Computed values

crystal  symmetry  functional  result
BaRh2Si9  C2/c, no. 15  r2SCAN  hole effective mass along b 0.17 mₑ; hole eff. mass (17° from ab-plane normal) 0.98 mₑ; effective mass of holes at 17° to the a-axis 1.4 mₑ
PdSb2F12  P-1  r2SCAN+rVV10  hole eff. mass (6° from [1−10]) 8.0 mₑ
Rb2KTlCl6  P21/c  r2SCAN+rVV10  hole effective mass along b 8.6 mₑ; effective mass of holes at 13° to the a-axis 9.9 mₑ; hole eff. mass (13° from ab-plane normal) 17 mₑ
C8H10N2  P21/c, no. 14  r2SCAN+rVV10  hole eff. mass (6° from ab-plane normal) 1.1 mₑ; effective mass of holes at 6° to the a-axis 1.7 mₑ; hole effective mass along b 5.2 mₑ
C10H12Br4CoN2  P-1, no. 2  r2SCAN+rVV10  m_h* (8° from c) 35 mₑ
Ac(OH)Br2  P21/m, no. 11  r2SCAN+rVV10  hole effective mass along b 1.3 mₑ; hole effective mass along [101] 1.4 mₑ; hole eff. mass (20° from [10−1]) 2.6 mₑ
In2SiClF5  I4mm, no. 107  r2SCAN  m_h (∥ ab) 0.81 mₑ; c-axis hole mass m_h,c 5.9 mₑ
Cs3PdCl7  P4/mbm, no. 127  r2SCAN+rVV10  m_h (∥ ab) 5.6 mₑ; c-axis hole mass m_h,c 2.6 mₑ
PuH2I3  P-1, no. 2  r2SCAN+rVV10  effective mass of holes at 2° to the a-axis 13 mₑ; hole effective mass at 15° from the normal to the ac plane 24 mₑ
Rb4Cd2PbSn  Amm2, no. 38  r2SCAN  hole effective mass along b 0.64 mₑ; a-axis hole effective mass 1.3 mₑ; c-axis hole mass m_h,c 3.1 mₑ
C16H14Br2S2  P1, no. 1  r2SCAN+rVV10  effective hole mass along a direction 11 degrees from the crystallographic b axis 1.4 mₑ; hole mass 18° off the bc-plane normal 9.6 mₑ
CsSeCN  Pnma, no. 62  r2SCAN+rVV10  a-axis hole effective mass 1.2 mₑ; c-axis hole mass m_h,c 8.6 mₑ